Calculated properties

Calculations on a sheet of Sn3Se3S (space group P21/m) (1 layer) with HSE06 yield an electron affinity of 4.37 eV.
With PBEsol, we obtain for InAlGa2P3Sb (space group Pm) a formation energy of -0.26 eV per atom.
Calculations on a neutral missing Pt atom in CuPt₂Zn (space group I4/mmm, #139) (32-atom cell) with r²SCAN+SOC yield a density of states within about 0.4 eV of the Fermi level of 0.423 states/eV per atom.
Calculations on B-site Ga (next to 1 C) in B₆C (space group R3̄m, #166) (1 in 48) with PET-OMat-S (machine-learned potential) yield a substitution energy of 3.03 eV.
Calculations on Hg substituting for Cd in Cu2CdSiS2Se2 (space group C2) (1 in 4) with GW (G0W0@r²SCAN) yield a calculated widest gap near the Fermi level of 1.204 eV and a calculated gap between filled and empty levels of 1.204 eV.
With SG4, we obtain for a neutral missing Zn atom (site 1 of 4) in Pd₄YZn₈ (space group C2/m, #12) (26-atom cell, from the pure elements) (remark: doubtful: it includes the strain energy of another functional's geometry) a formation energy of 1.23 eV.
With r²SCAN+D3(BJ), we obtain for Te-site Cl (next to 1 As and 2 Sb) in AsSbTe₃ (space group Pnma, #62) (1 in 24) (remark: doubtful) a substitution energy of -0.41 eV.
With HSE06, we obtain for Mo₄S₂Se₅Te (space group Pm, #6) a hole mass (harmonic mean over directions) of 0.927 m_e.
With PBEsol, we obtain for the (11-20) surface of BaOsCoO6 (space group P312) (5.1 Å film) a net magnetic moment of 0.33 μB per atom.
With r²SCAN+SOC, we obtain for Al substituting for Ta in alpha-Ta2C (space group P-3m1) (1 in 18) a density of states within about 0.4 eV of the Fermi level of 0.248 states/eV per atom.
With HSE06, we obtain for C₂GeN₄ (space group Pn3̄m, #224) (remark: doubtful: two programs disagree under PBEsol) a formation energy of 0.22 eV per atom.
With PBEsol, we obtain for Mn substituting for Co in CoAg (space group R-3m) (1 in 16) a lattice constant a of 2.676 Å, a lattice constant c of 13.36 Å, a mean distance from the doped site to its 12 nearest neighbours of 2.736 Å and a change in volume per atom of 0.667 %.
With r²SCAN, we obtain for As-site Sb in AsScZr₂ (space group Cmcm, #63) (1 in 6) a substitution energy of 1.17 eV.
With HLE17, we obtain for S₄Sn₃Te₄Zr (space group P2/m, #10) a density of states within about 0.4 eV of the Fermi level of 0.283 states/eV per atom.
With PBEsol, we obtain for a (110)-oriented surface of TiW (space group Cmme, #67) (3.9 Å film) a density of states within about 0.2 eV of the Fermi level of 1.806 states/eV per atom.
With SOGGA, we obtain for Ir-site Ni (8-fold site) in CuHf₄Ir₃ (space group I4/mmm, #139) (1 in 12) a density of states within about 0.4 eV of the Fermi level of 0.647 states/eV per atom.
Calculations on neutral antisite Se on the Ge sublattice in Cu₂GeMnSe₄ (space group I4̄2m, #121) (32-atom cell) with PBEsol+DMFT yield a largest lasting moment of a d shell in the paramagnet of 4.409 μB and a largest instantaneous moment of a d shell of 4.457 μB.
With HSE06, we obtain for S-site Te (site 1 of 3) in SSeZn₂ (space group Pmm2, #25) (1 in 6) (remark: doubtful: it includes the strain energy of another functional's geometry) a substitution energy of 0.90 eV.
Calculations on Na substituting for Ti in Ti2AlN (space group P63/mmc) (1 in 16) with HSE06 (remark: doubtful: it includes the strain energy of another functional's geometry) yield a substitution energy of 3.53 eV.
With PBEsol+DMFT, we obtain for HfNbO₆Pb₂ (space group Fm3̄m, #225) a largest lasting moment of a d shell in the paramagnet of 0.349 μB, a largest instantaneous moment of a d shell of 1.458 μB and a mass enhancement of the quasiparticles of 1.282.
Calculations on Al₂GeSnSr₃ (space group Imm2, #44) with MVS yield a density of states within about 0.4 eV of the Fermi level of 0.248 states/eV per atom.
With PBEsol, we obtain for a (112̄0)-oriented surface of CInNbTa (space group P6̄m2, #187) (4.7 Å film) a density of states within about 0.2 eV of the Fermi level of 0.517 states/eV per atom.
With r²SCAN, we obtain for In-site Pb (site 2 of 2) in Br₃InTl (space group R3, #146) (1 in 6) (remark: doubtful: the moment doesn't fit the electron count, so bands are partly filled on this k-mesh) a net spin moment of the cell of 0.556 μB and a largest spin moment on one atom of 0.144 μB.
Calculations on a (010)-oriented surface of PbSSeSn (space group P2₁/m, #11) (8.4 Å film) with HSE06 yield a calculated smallest direct gap of 1.940 eV.
With LDA, we obtain for a neutral missing P atom (next to 3 Al and 1 In) in Al₅InP₆ (space group C222, #21) (24-atom cell, from the pure elements) (remark: doubtful: it includes the strain energy of another functional's geometry) a formation energy of 3.73 eV.
With r²SCAN, we obtain for a neutral Cr-on-Nb antisite in CrNbCN (space group P4/mmm) (32-atom cell) a density of states within about 0.4 eV of the Fermi level of 0.324 states/eV per atom, a spin polarisation near the Fermi level of -1.94 %, a net spin moment of the cell of 2.033 μB and a largest spin moment on one atom of 2.793 μB.
With PBEsol, we obtain for CoCu₆Pd₅Sn₄ (space group Fmmm, #69) a formation energy of -0.22 eV per atom.
With PBEsol, we obtain for Cd₃GaInO₆ (space group R3m, #160) a formation energy of -1.34 eV per atom.
Calculations on GeNi₆Si₃Ti (space group Amm2, #38) with MACE-MPA-0 (machine-learned potential) yield a formation energy of -0.55 eV per atom.
Calculations on a (112̄0)-oriented surface of CNSn₂Zr₄ (space group P3̄m1, #164) (5.0 Å film) with r²SCAN yield a mean distance to the nearest neighbour of 2.377 Å, a distance between the film's outermost nuclei of 3.295 Å and a shortest distance between two atoms of 2.103 Å.
Calculations on Pb₂Pd₆Sc (space group P6̄2m, #189) with r²SCAN yield a density of states within about 0.4 eV of the Fermi level of 0.306 states/eV per atom, a shear modulus (Hill average) of 32.84 GPa, a Young's modulus (Hill average) of 90.26 GPa, an elastic constant C11 of 184.5 GPa, an elastic constant C12 of 109.2 GPa and an elastic constant C13 of 95.01 GPa.
With HSE06, we obtain for a neutral missing O atom in Cu₃O₄Y (space group Pm3̄n, #223) (32-atom cell, from the pure elements) (remark: doubtful: it includes the strain energy of another functional's geometry) a formation energy of 1.33 eV.